Y6Pt13Ga4 [Im-3m, cubic] by DFT (r2SCAN) => Y RMS displacement per axis at 298 K 0.081 Å, Pt RMS displacement per axis at 298 K 0.078 Å, Ga RMS displacement per axis at 298 K 0.087 Å
Hf2N2Se [P-3m1, trigonal] by DFT (r2SCAN) => Hf RMS displacement per axis at 298 K 0.056 Å, N RMS displacement per axis at 298 K 0.065 Å, Se RMS displacement per axis at 298 K 0.072 Å
Cs3Mo2Br9 [P63/mmc, hexagonal] by r2SCAN+U+rVV10 => Cs RMS displacement per axis at 298 K 0.168 Å, Mo RMS displacement per axis at 298 K 0.126 Å, Br RMS displacement per axis at 298 K 0.154 Å
Mo2GaC MAX phase [P63/mmc] by DFT (r2SCAN) => Mo RMS displacement per axis at 298 K 0.060 Å, Ga RMS displacement per axis at 298 K 0.083 Å, C RMS displacement per axis at 298 K 0.069 Å
BaCaZnP2 [Cmc21, orthorhombic] by r2SCAN+rVV10 => Ba RMS displacement per axis at 298 K 0.104 Å, Ca RMS displacement per axis at 298 K 0.093 Å, Zn RMS displacement per axis at 298 K 0.102 Å, P RMS displacement per axis at 298 K 0.090 Å
La3CuSnSe7 [P63, hexagonal] by r2SCAN+rVV10 => La RMS displacement per axis at 298 K 0.096 Å, Cu RMS displacement per axis at 298 K 0.132 Å, Sn RMS displacement per axis at 298 K 0.099 Å, Se RMS displacement per axis at 298 K 0.099 Å
RbFe3(SeO4)2(OH)6 [R-3m] by r2SCAN+U => Rb RMS displacement per axis at 298 K 0.104 Å, Fe RMS displacement per axis at 298 K 0.083 Å, H RMS displacement per axis at 298 K 0.159 Å, Se RMS displacement per axis at 298 K 0.081 Å, O RMS displacement per axis at 298 K 0.107 Å
CuCdVO4 [Cmcm] by DFT (r2SCAN) => Cu RMS displacement per axis at 298 K 0.160 Å, Cd RMS displacement per axis at 298 K 0.091 Å, V RMS displacement per axis at 298 K 0.077 Å, O RMS displacement per axis at 298 K 0.105 Å
Cs2KCoCl6 [Immm] by r2SCAN+U+rVV10 => Cs RMS displacement per axis at 298 K 0.179 Å, K RMS displacement per axis at 298 K 0.130 Å, Co RMS displacement per axis at 298 K 0.119 Å, Cl RMS displacement per axis at 298 K 0.200 Å
SrAuO2 [C2/m, monoclinic] by DFT (r2SCAN) => Sr RMS displacement per axis at 298 K 0.096 Å, Au RMS displacement per axis at 298 K 0.087 Å, O RMS displacement per axis at 298 K 0.097 Å
NiSi(BO3)2 [R-3, rhombohedral] by r2SCAN+U => Ni RMS displacement per axis at 298 K 0.060 Å, Si RMS displacement per axis at 298 K 0.051 Å, B RMS displacement per axis at 298 K 0.059 Å, O RMS displacement per axis at 298 K 0.061 Å
Ba3Cu3Sc4O12 [I4/mcm, tetragonal] by DFT (r2SCAN) => Ba RMS displacement per axis at 298 K 0.094 Å, Cu RMS displacement per axis at 298 K 0.074 Å, Sc RMS displacement per axis at 298 K 0.064 Å, O RMS displacement per axis at 298 K 0.090 Å
Rb3W2Cl9 [P63/mmc, hexagonal] by r2SCAN+U+rVV10 => Rb RMS displacement per axis at 298 K 0.178 Å, W RMS displacement per axis at 298 K 0.125 Å, Cl RMS displacement per axis at 298 K 0.161 Å
Pt2Ga3 [P-3m1, trigonal] by DFT (r2SCAN) => Pt RMS displacement per axis at 298 K 0.085 Å, Ga RMS displacement per axis at 298 K 0.092 Å
Nb5B6 [Cmmm, orthorhombic] by DFT (r2SCAN) => Nb RMS displacement per axis at 298 K 0.044 Å, B RMS displacement per axis at 298 K 0.061 Å
GeSiO4 [I-4, tetragonal] by DFT (r2SCAN) => Ge RMS displacement per axis at 298 K 0.088 Å, Si RMS displacement per axis at 298 K 0.088 Å, O RMS displacement per axis at 298 K 0.115 Å